Calculated properties

Ba3In2Ge2 (Immm), (100) surface, 4.5 Å film
functional: r²SCAN
mean nearest-neighbour distance: 2.979 Å
z_max − z_min of the slab's atomic positions: 3.921 Å
min. internuclear distance: 2.588 Å

hexagonal Hf6GeAs2(10-10) (P-62m), 18.7-Å-thick slab
functional: HSE12s
remark: doubtful: it includes the strain energy of another functional's geometry
γ_surf: 1.70 J/m^2

orthorhombic PtIr5Mo2 (Amm2)
functional: r²SCAN
mass density: 19.19 g/cm^3
mean nearest-neighbour distance: 2.714 Å
cell length a: 4.413 Å
b-axis lattice constant: 5.536 Å
unit-cell edge length c: 9.548 Å
mean nearest-neighbour (NN) distance of iridium for a coordination number of 12: 2.742 Å

rhombohedral Cr7Ge (R-3m), two solute atoms near each other
functional: MS-PBEl
remark: doubtful: the run may have ended in a false, metastable or unconverged electronic or spin state
near-Fermi-level density of states (DOS, window half-width ≈ 0.4 eV): 0.664 states/eV per atom
maximum spin magnetic moment on a single atom: 0.000 μ_B
defect pairing energy (negative when pairing is favourable): 4.799 eV

tetragonal ScYSe2 (P4/mmm), Te replacing Se (next to 2 Sc and 4 Y), 1 of 16 replaced
functional: r2SCAN+SOC
remark: doubtful: it includes the strain energy of another functional's geometry
substitution energy E_sub: 1.37 eV

orthorhombic ZrF4 (Ccce), sheet, N = 3 layers
functional: rVV10
energy of cleavage: 0.29 J/m^2

YAl (Cmcm), (001) surface, 11.0 Å film
functional: r²SCAN
remark: doubtful: it includes the strain energy of another functional's geometry
γ_surf: 1.18 J/m^2

monoclinic Li5Lu (C2/m)
functional: r²SCAN
V/N: 22.0 Å³/atom